Within HSE06, an antimony substitutional on chromium in TiCr₂ [#227] (1 out of 16) is found to have a substitution energy of -0.99 eV.

Within RS-DDH, ordered Mg₀.₅Zn₀.₅O [#129] is found to have a computed widest band gap in the vicinity of the Fermi level of 4.733 eV and a computed highest occupied to lowest unoccupied eigenvalue gap of 4.733 eV. Experimentally, Mg0.5Zn0.5O (alloy) has a band gap of 4.5 eV (film, metastable solid solution).

Within HSE06, a bismuth substitutional on antimony in Sc₄Ge₂Sb [#122] (1 out of 4) is found to have a substitution energy of 0.69 eV.

RbMoTeO₆ [#149] was studied in PET-MAD-S 1.6 (machine-learned potential) (remark: without LO-TO splitting), where its top zone-centre optical mode equals 688 cm⁻¹.

a (100)-oriented Au₂Ag₂SnBi surface [#107] (film thickness 6.2 Å) was studied in r²SCAN (remark: doubtful), where its N(E) within ~0.2 eV of EF equals 0.233 states/eV per atom.

A neutral Mg vacancy (site 2 of 3) in MgCdS2 [P3m1] (48-atom cell) was studied in r²SCAN, where its computed widest band gap in the vicinity of the Fermi level equals 2.329 eV and its computed highest occupied to lowest unoccupied eigenvalue gap equals 0.000 eV.

Within PET-MAD-S 1.6 (machine-learned potential), a neutral carbon-on-nitrogen antisite (site 1 of 2) in Zr₈Ge₂C₃N₃ [#164] (48-atom cell, μi = μi(pure element)) is found to have an E_f of 1.32 eV.

a (10-10)-oriented Y₂SnC surface [#194] (film thickness 6.2 Å) was studied in HSE06, where its electron work function equals 3.47 eV.

Within LDA, a neutral K vacancy in K2Po [Fm-3m] (24-atom cell) is found to have a total spin moment per cell of 0.996 Bohr magnetons and a largest on-site spin moment of 0.200 Bohr magnetons.

Within GGA-PBEsol, a (11-20)-oriented SrSnO₃ surface [#167] (film thickness 8.6 Å) is found to have a surface energy per unit area of 1.23 J m⁻².

Gd2Ge2O7 [C2/m] was studied in SevenNet-0 (machine-learned potential), where its compression modulus equals 118 GPa.

Ru₄RhNi₃ [#44] was studied in GGA-PBEsol, where its computed bandgap equals 0.00 eV.

Within vdW-DF-C09, a neutral La vacancy in NaLaSe2 [R-3m] (52-atom cell) is found to have a total spin moment per cell of 3 Bohr magnetons and a largest on-site spin moment of 0.354 Bohr magnetons.

Within HSE06, the (001) surface of Hf2CuSi4 [Cmcm] (3.6 Å film) is found to have a N(E) within ~0.2 eV of EF of 0.468 states/eV per atom.

Within HSE06, a (001)-oriented ordered Ba₀.₅Sr₀.₅ surface [#227] (film thickness 9.6 Å) is found to have an electron work function of 2.41 eV.

Within PET-OMat-S (machine-learned potential), a zirconium substitutional on vanadium in V₄Co₅Sb₅ [#82] (1 out of 8) is found to have a substitution energy of -0.95 eV.

A nanosheet of CaThI₆ [#12] (thickness 1 layer) was studied in HISS+SOC, where its computed Eg^dir equals 3.861 eV.

Within SG4, Sc₄Te₃SeCl₄ [#42] (remark: doubtful: it includes the strain energy of another functional's geometry) is found to have a formation enthalpy of -1.62 eV atom⁻¹.

A tellurium substitutional on bromine in NaBrF₂ [#194] (1 out of 8) was studied in HSE06, where its largest on-site spin moment equals 0.638 Bohr magnetons.

Within LDA, a (11-20)-oriented ordered In₀.₈Ga₀.₂As₀.₆Sb₀.₄ surface [#160] (film thickness 8.7 Å) is found to have a computed bandgap of 0.71 eV.

Within HSE06, Ba₂NF [#166] (remark: doubtful: it includes the strain energy of another functional's geometry) is found to have a formation enthalpy of -1.78 eV atom⁻¹.

a (100)-oriented Rb₂PdH₄ surface [#136] (film thickness 11.6 Å) was studied in r2SCAN+D3(BJ), where its ionization potential (IP) equals 4.53 eV.

Within LDA, Mn substituting for In (3-fold site) in In3Se4 [R-3m] (1 in 12) is found to have a N(E) within ~0.4 eV of EF of 0.171 states/eV per atom, a degree of spin polarisation around EF of 6.71 %, a total spin moment per cell of 4.917 Bohr magnetons and a largest on-site spin moment of 4.567 Bohr magnetons.

Within r²SCAN, La₃Pd₅Si [#12] is found to have a lattice parameter a of 10.72 Å, a lattice constant b of 13.19 Å and a c of 7.486 Å.

A sheet of SnPt2Se6 [P-31m] (1 layer) was studied in mBEEF, where its electron affinity χ equals 4.32 eV.

Co₂AlSi₂ [#164] was studied in r²SCAN, where its mean atomic volume equals 12.0 Å³ per atom.

A slab model of the (010) surface of Pt₅In (approx. thickness: 8 Å, orientation: {110} (parent cubic basis)) was studied in HSE06, where its computed bandgap equals 0.00 eV.

Within HSE03, a (101)-oriented BaGd₂PdO₅ surface [#127] (film thickness 8.7 Å) is found to have an ionization potential (IP) of 4.81 eV.

C substituting for O (next to 1 In and 2 Ta) in wolframite InTaO4 [P2/c] (1 in 16) was studied in GGA-PBEsol, where its total spin moment per cell equals 2 Bohr magnetons and its largest on-site spin moment equals 1.085 Bohr magnetons.

Mn₃Cr₅Fe₃Si₅ [#160] was studied in LDA (remark: doubtful: it includes the strain energy of another functional's geometry), where its formation enthalpy equals -0.28 eV atom⁻¹.

Within r²SCAN, a tellurium substitutional on magnesium in MgCN₂ [#166] (1 out of 8) is found to have a substitution energy of 7.55 eV.

Within HISS, a neutral copper-on-silicon antisite (next to 4 Cu and 4 Zr) in ZrNbCu₂Si₄ [#99] (32-atom simulation cell) is found to have a N(E) within ~0.4 eV of EF of 0.236 states/eV per atom.